DFT results

formula & space group & system & method & remark & electron effective mass [m_e] & experiment \\
\hline
Li2TaSbN4 & C2/m & - & PBE & - & 0.80 & - \\
CsBiF$_{4}$ & R$\bar{3}$m & at 1.5 gigapascals & LDA & - & 1.23 & - \\
YCuSe$_{2}$ & P2$_{1}$/c & (100) in-plane biaxial strain of +3%, no out-of-plane cell relaxation & PBEsol & - & 0.19 & - \\
hexagonal diamond Si & P63/mmc & - & LDA & - & 0.26 & Si (phase not stated): electron mass = 0.19 m_e (lowest value of the anisotropic mass) \\
CdZnS$_{2}$ & R3m & under uniaxial strain of -2.4% in the [0001] direction & PBEsol & - & 0.14 & - \\
ScInGa$_{2}$O$_{6}$ & R3 & under uniaxial strain of -1.2% in the [1$\bar{1}$00] direction & PBEsol & - & 0.30 & - \\
Ba3HfTi2O9 & P4/mmm & at 3 GPa & PBEsol & - & 0.61 & - \\
CaMgGe & F$\bar{4}$3m & - & WC & - & 0.33 & - \\
GeSnO$_{2}$ & P4mm & - & LDA+U & - & 0.26 & - \\
SrPbZrHfO$_{6}$ & Pm & - & PBE & doubtful & 1.14 & - \\
TiSiO$_{4}$ & C2/m & - & r2SCAN & doubtful & 4.63 & - \\
Zn2SnGeO6 & C2/m & +1% uniaxial strain along [001] & PBEsol & - & 0.22 & - \\